r2SCAN+rVV10 gives AgIn4SbSe8 (R3m) a nearest neighbours (Ag–Se) of 2.59 Å, a nearest neighbours (In–Se) of 2.61 Å and a nearest neighbours (Sb–Se) of 2.75 Å.
r2SCAN gives NbMn4Al (F-43m) a nearest neighbours (Mn–Mn) of 2.40 Å, a nearest neighbours (Mn–Al) of 2.84 Å and a nearest neighbours (Nb–Mn) of 2.85 Å.
r2SCAN+U gives LuFe2O4 (P1) a nearest neighbours (Fe–O) of 1.92 Å and a nearest neighbours (Lu–O) of 2.20 Å.
r2SCAN gives KSi2N3 (Cmc21) a nearest neighbours (Si–N) of 1.66 Å and a nearest neighbours (K–N) of 2.68 Å.
r2SCAN+rVV10 predicts that CaLa5Bi6 (C2/m) has a nearest neighbours (Ca–Bi) of 3.30 Å and a nearest neighbours (La–Bi) of 3.30 Å.
r2SCAN+rVV10 predicts that YSnOS2 (P4/nmm) has a nearest neighbours (Y–O) of 2.21 Å and a nearest neighbours (Sn–S) of 2.41 Å.
r2SCAN predicts that Mg2Ag2Zn (C2/m) has a nearest neighbours (Ag–Zn) of 2.67 Å and a nearest neighbours (Mg–Ag) of 2.80 Å.
r2SCAN+rVV10 predicts that trinickel tetraselenide (R-3m) has a nearest neighbours (Ni–Se) of 2.29 Å.
r2SCAN predicts that ScAuAl2 (P4/mmm) has a nearest neighbours (Au–Al) of 2.89 Å and a nearest neighbours (Sc–Al) of 2.89 Å.
r2SCAN predicts that GdPd2Ga (Pnma) has a nearest neighbours (Pd–Ga) of 2.54 Å and a nearest neighbours (Gd–Ga) of 3.02 Å.
r2SCAN gives Y6As3PSe2 (C2/m) a nearest neighbours (Y–As) of 2.82 Å, a nearest neighbours (Y–P) of 2.83 Å and a nearest neighbours (Y–Se) of 2.93 Å.
r2SCAN+rVV10 predicts that C5H12BaCl2O11P2 (C2/m) has a nearest neighbours (H–O) of 0.97 Å, a nearest neighbours (H–C) of 1.09 Å, a nearest neighbours (C–O) of 1.20 Å, a nearest neighbours (P–O) of 1.49 Å, a nearest neighbours (C–Cl) of 1.79 Å and a nearest neighbours (Ba–O) of 2.69 Å.
r2SCAN+rVV10 gives SrLa2YSe4 (P2/m) a nearest neighbours (Y–Se) of 2.93 Å, a nearest neighbours (La–Se) of 3.01 Å and a nearest neighbours (Sr–Se) of 3.01 Å.
r2SCAN gives LaCeOs2P2O2 (P4mm) a nearest neighbours (Ce–O) of 2.33 Å, a nearest neighbours (Os–P) of 2.33 Å and a nearest neighbours (La–O) of 2.39 Å.
r2SCAN gives TlLa2ScO6 (P21/c) a nearest neighbours (Sc–O) of 2.09 Å, a nearest neighbours (Tl–O) of 2.26 Å and a nearest neighbours (La–O) of 2.37 Å.
r2SCAN gives ordered K0.5Na0.5O2 (P2/c) a nearest neighbours (O–O) of 1.33 Å, a nearest neighbours (Na–O) of 2.44 Å and a nearest neighbours (K–O) of 2.69 Å.